MoFeSb in F-43m by DFT (r2SCAN) → average QTAIM atomic volume of Mo 16.3 Å³, average QTAIM atomic volume of Fe 12.7 Å³, average QTAIM atomic volume of Sb 21.2 Å³
La₃PtIn in P2₁/m by DFT (r2SCAN) → shortest La–Pt bond length 2.97 angstrom, In–In nearest-neighbor distance 3.12 angstrom
Cs₂Mg₂BiP in P4mm by r2SCAN+rVV10 → conduction-band effective mass 0.42 m_e
Ba₃Ga₂Pb₂ in Immm by DFT (r2SCAN) → average QTAIM atomic volume of Ba 32.6 Å³, average QTAIM atomic volume of Ga 29.1 Å³, average QTAIM atomic volume of Pb 48.5 Å³
Y(TeO3)F in P21/m by DFT (r2SCAN) → b-axis electron effective mass 1.1 m_e, electron effective mass at 24° from [101] 1.2 m_e, electron effective mass along [101̄] 4.5 m_e
Re₆IrPd in P6̄m2 by DFT (r2SCAN) → unscreened free-electron (Drude) plasma energy 4.98 eV, lowest principal unscreened plasma frequency 4.61 eV, lowest plasmon energy 14.17 eV, solar absorptance of an opaque sample 40 %, daylight transmittance of a 10 nm film 15 %, width of the photon-energy range with hyperbolic dispersion 0.00 eV
CaY2Cu6 in P6/mmm by DFT (r2SCAN) → Ca 3d contribution to N(E_F) in states per eV per Ca atom 0.43, Y 4d contribution to N(E_F) in states per eV per Y atom 1.02, Cu 3d contribution to N(E_F) in states per eV per Cu atom 0.064
LaSc₅Ag₄ in P4/mmm by DFT (r2SCAN) → volume per atom 22 Å3/atom
Ca₂Sb₂O₆(O₂) in P1̄ by DFT (r2SCAN) → electron effective mass in a direction tilted 16 degrees from the a axis 0.54 m_e, effective electron mass along a direction 15° from [010] 0.74 m_e, electron m* at 14° relative to the a–b plane normal 8.3 m_e
C₁₅H₁₆INO in P1̄ by r2SCAN+rVV10 → nitrogen 2p occupation number per atom 2.6, centre of gravity of the occupied N 2p states with respect to the top of the valence band -6.32 eV, iodine 5p occupation number per atom 5.7, centre of gravity of the occupied I 5p states with respect to the top of the valence band -0.19 eV
NaCr₅Se₈ in C2/m by DFT (r2SCAN) → shortest Cr–Se bond length 2.48 angstrom, shortest Na–Se bond length 3.32 angstrom
Cs₂LiInAs₂ in Ibam by r2SCAN+rVV10 → cesium 5p occupation number per atom 5.9, centre of gravity of the occupied Cs 5p states with respect to the top of the valence band -9.54 eV, indium 5s occupation number per atom 1.0, centre of gravity of the occupied In 5s states with respect to the top of the valence band -5.55 eV, indium 5p occupation number per atom 1.8, arsenic 4s occupation number per atom 1.7